compound	symmetry	case	method	remark	result	observed
WN	P63/mmc	neutral H interstitial, 36-atom cell	DFT (PBEsol)	-	displacement d_max of the most displaced host atom 0.082 angstrom	-
PbGeCSi (112̄0)	P3m1	film thickness 5.7 Å	DFT (PBEsol)	-	mean nearest-neighbour distance 2.073 angstrom; height difference between the highest and lowest nuclei in the film 4.678 angstrom; separation of the closest pair of atoms 1.770 angstrom	-
TiAl2	I41/amd	(001) surface, 18.2 Å film	DFT (PBE)	-	computed E_g 0.0 eV	-
Ga₂Se₃ (0001)	P6₁22	film thickness 6.4 Å	GLLB-SC	-	computed E_g^dir 3.128 eV	bulk Ga2Se3 (α, sphalerite, F-43m): smallest direct gap = 2.1 eV
CsSrBr₃ (0 0 1)	Pnma	film thickness 8.1 Å	revPBE+D3(BJ)	-	ionization potential (IP) 6.3 eV	-
Hf₂ZrTiO₈	I4̄2m	neutral hafnium vacancy, 24-atom supercell, elemental reference states	DFT (PBE)	doubtful	formation energy 16.4 eV	-
Al₅InGa₂Se₈	-	two-dimensional crystal	hybrid DFT (HSE06)	-	computed E_g 2.8 eV	-
delafossite LuAgO₂	R3̄m	manganese replacing silver, substituted fraction x = 1/7	DFT (r2SCAN)	-	net spin magnetic moment per cell 4 μ_B; maximum local spin moment 3.951 μ_B	-
TiNiSi₂ (1 0 0)	Pmn2₁	film thickness 3.8 Å	DFT (LDA)	-	electronic density of states near the Fermi level (within about 0.2 eV) 0.615 states/eV per atom	-
Li₁₀PNCl₄	Pm	-	MACE-MPA-0 (machine-learned potential)	-	ΔE_f -1.2 eV atom⁻¹	-
orthorhombic ZnGeN2	Pna21	(100) surface, 10.9 Å film	HSE06@PBE	-	E_vac − E_CBM 4.1 eV	-
SrS	-	(110)-oriented film, around 8 angstroms thick, outermost strontium swapped out for calcium	SCAN	-	E_vac − E_CBM 2.1 eV	-